We ran r2SCAN meta-GGA on Al_{Ga}-Li_{Zn} in GaInO4Zn (P2/m, monoclinic) (net charge -1, row-wise ordering of Ga and Zn atoms) (remark: such values missed their lab check, which had only other elements) and found that its Ga 2p E_B(defective) − E_B(pristine) in the initial-state picture for an atom 2.7 Å from the defect centre is -0.36 eV, its Zn 2p binding energy shift from the defect-free crystal in the initial-state approximation, for one atom 2.8 Å from the defect centre (lower value of 2 site types at this distance) is -0.42 eV, its initial-state Zn 2p core-level binding energy shift relative to the pristine crystal for an atom 2.8 Å from the defect center (higher value of 2 inequivalent site types at that distance) is -0.32 eV, its Ga 2p E_B(defective) − E_B(pristine) in the initial-state picture for an atom 2.8 Å from the defect centre is -0.47 eV, its Zn 2p E_B(defective) − E_B(pristine) in the initial-state picture for an atom 4.3 Å from the defect centre is -0.33 eV and its Ga 2p E_B(defective) − E_B(pristine) in the initial-state picture for an atom 4.3 Å from the defect centre is -0.22 eV.
We ran rev-vdW-DF2//r2SCAN+rVV10 on AlCl3 adsorbed on α-cristobalite SiO2(101) with 4.9 Si-CH3 per nm² (coverage 0.61 per nm², intact) (remark: not checked against measurements; counts from the monomer, though the vapour can be largely dimers) and found that its adsorption energy (negative if bound) is -0.63 eV.